Crystal & Symmetry & Case & Functional & Remark & Result \\
\hline
Pa3Zr2N5 & R-3m & (10-110) surface & r2SCAN & on (1 0 −1 10), with the saddle 0.29 eV below the gas & ΔE‡_diss from N2(g) (r²SCAN) 0.00 eV \\
(102)-oriented Mn7CrSi2B3 surface & Pmmn & - & r2SCAN & on (102), next to Mn & ΔE‡_diss from N2(g) (r²SCAN) 0.31 eV \\
(110)-oriented AlZrRu2 surface & Fm-3m & - & r2SCAN & on (110), next to Al, Ru and Zr & ΔE‡_diss from N2(g) (r²SCAN) 0.50 eV; r2SCAN activation energy for dissociation of adsorbed N2 2.03 eV; transition-state energy ETS for dissociative adsorption of N2 (r²SCAN) 0.50 eV; r²SCAN co-adsorption energy of adjacent N2 fragments -1.39 eV \\
(10-10)-oriented MAX-phase GaMn2C surface & - & - & r2SCAN & on (10−10), next to Ga and Mn & ΔE‡_diss from N2(g) (r²SCAN) 2.41 eV; r2SCAN activation energy for dissociation of adsorbed N2 2.50 eV; transition-state energy ETS for dissociative adsorption of N2 (r²SCAN) 2.410 eV; r²SCAN co-adsorption energy of adjacent N2 fragments 0.43 eV \\
Sc32RuBi15Sb16 & Pm-3m & (100) surface & r2SCAN & on the Sc8RuBi6Sb side of (100) & ΔE‡_diss from N2(g) (r²SCAN) 0.00 eV \\
(001)-oriented SnIn2Ni6Nd7 surface & Amm2 & - & r2SCAN & on the second side of (001), with the saddle 0.33 eV below the gas & ΔE‡_diss from N2(g) (r²SCAN) 0.00 eV \\
(010)-oriented BiAl2Ba7 surface & Cmc21 & - & r2SCAN & on (010), with the saddle 1.53 eV below the gas & ΔE‡_diss from N2(g) (r²SCAN) 0.00 eV \\
(101)-oriented ZnCuLa surface & Pnma & - & r2SCAN & on (101), with the saddle 0.40 eV below the gas & ΔE‡_diss from N2(g) (r²SCAN) 0.00 eV \\
(010)-oriented InSr5 surface & Cmcm & - & r2SCAN & on (010), with the saddle 1.28 eV below the gas & ΔE‡_diss from N2(g) (r²SCAN) 0.00 eV \\
(210)-oriented WTaB2 surface & P21/m & - & r2SCAN & on (210), next to Ta & ΔE‡_diss from N2(g) (r²SCAN) 0.64 eV \\
V3S4 & C2/m & (001) surface & r2SCAN & on the first side of (001), next to V & ΔE‡_diss from N2(g) (r²SCAN) 0.91 eV; r²SCAN co-adsorption energy of adjacent N2 fragments -1.56 eV \\
(010)-oriented InNiNd2 surface & Cmcm & - & r2SCAN & on (010), with the saddle 0.65 eV below the gas & ΔE‡_diss from N2(g) (r²SCAN) 0.00 eV \\